Simulation summary

PBE gives TiMo3N4 (P-6m2) (+1.5% biaxial strain in the (0001) plane, other dimensions held) an average distance from each atom to its closest neighbor of 2.168 Å, a minimum distance from Ti to its nearest neighbors of 2.183 Å and a longest Ti–neighbour distance in the first coordination sphere of 2.183 Å. r2SCAN+rVV10 predicts that tetragonal Ti2CS2 (I4/mmm) (sheared by +2.25% between the [110] and [001] axes) has an average distance from each atom to its closest neighbor of 2.230 Å, a minimum distance from S to its nearest neighbors of 2.536 Å and a longest S–neighbour distance in the first coordination sphere of 2.543 Å. PBE predicts that TaNi3 (Pmmn) (-3.6% uniaxial strain along [010], other dimensions held) has an average distance from each atom to its closest neighbor of 2.467 Å, a minimum distance from Ni to its nearest neighbors of 2.464 Å and a longest Ni–neighbour distance in the first coordination sphere of 2.683 Å. PBE gives tetragonal ordered Sc0.5In0.25Ga0.25N (I4/mmm) (+3% biaxial (001) strain at constant perpendicular cell length) an average distance from each atom to its closest neighbor of 2.215 Å, a minimum distance from N to its nearest neighbors of 2.124 Å and a longest N–neighbour distance in the first coordination sphere of 2.387 Å.